DFT (PBEsol) gives rhombohedral Zn2PdBa (space group R3m) an elastic Debye temperature θ_D of 195.3 K.

GFN1-xTB (tight binding) predicts that monoclinic Ge4C (space group C2/m) has an elastic Debye temperature θ_D of 323.9 K.

DFT (PBEsol) predicts that Ba2SmZrO6 (space group C2/m) has an elastic Debye temperature θ_D of 366.1 K.

DFT (PBEsol) predicts that monoclinic Nb4CN3 (space group Pm) has an elastic Debye temperature θ_D of 444.0 K.

DFT (PBEsol) predicts that WRh2Ni (space group I4/mmm) has an elastic Debye temperature θ_D of 439.7 K.

hybrid DFT (HSE06) predicts that Mg2TiSn (space group P4/mmm) has an elastic Debye temperature θ_D of 412.7 K.

DFT (PBEsol) gives tetragonal AlCuBe2Te4 (space group I-42m) an elastic Debye temperature θ_D of 280.6 K.

hybrid DFT (HSE06) gives triclinic RbPCl3F (space group P1) an elastic Debye temperature θ_D of 92.30 K.

DFT (PBEsol) gives RbRhTe2 (space group R-3m) an elastic Debye temperature θ_D of 208.8 K.

DFT (PBEsol) predicts that orthorhombic CoPdW (space group Cmcm) has an elastic Debye temperature θ_D of 395.4 K.

DFT (PBEsol) gives tetragonal HgMgC4N4S4 (space group I-4) an elastic Debye temperature θ_D of 129.7 K.

DFT (PBEsol) predicts that LaYSc2Au4Si4 (space group C2/m) has an elastic Debye temperature θ_D of 299.2 K.

DFT (PBEsol) gives rhombohedral NbTaAgLiO6 (space group R3) an elastic Debye temperature θ_D of 415.1 K.

DFT (PBEsol) gives orthorhombic Cu2SrO4 (space group Pmna) an elastic Debye temperature θ_D of 376.9 K.

GFN1-xTB (tight binding) gives B4NP2As (space group Pm) an elastic Debye temperature θ_D of 788.1 K.

hybrid DFT (HSE06) predicts that tetragonal ZnCuIr2 (space group P4mm) has an elastic Debye temperature θ_D of 352.2 K.

DFT (PBEsol) gives tetragonal Ru2NbTa (space group P4/mmm) an elastic Debye temperature θ_D of 353.2 K.

hybrid DFT (HSE06) predicts that orthorhombic NbTaAs2O10 (space group Amm2) has an elastic Debye temperature θ_D of 391.2 K.

DFT (PBEsol) predicts that InAlS3 (space group R32) has an elastic Debye temperature θ_D of 371.2 K.

hybrid DFT (HSE06) predicts that trigonal TlNaS (space group P3m1) has an elastic Debye temperature θ_D of 106.7 K.

DFT (PBEsol) gives orthorhombic HfY3N4 (space group Cmmm) an elastic Debye temperature θ_D of 602.8 K.

PET-MAD-S 1.6 (machine-learned potential) predicts that monoclinic AlGaB2As4 (space group Cm) has an elastic Debye temperature θ_D of 475.0 K.

DFT (PBEsol) predicts that RbZnSb (space group P63/mmc) has an elastic Debye temperature θ_D of 208.6 K.

SevenNet-l3i5 (machine-learned potential) predicts that CsKPdI2Cl2 (space group P2/m) has an elastic Debye temperature θ_D of 113.3 K.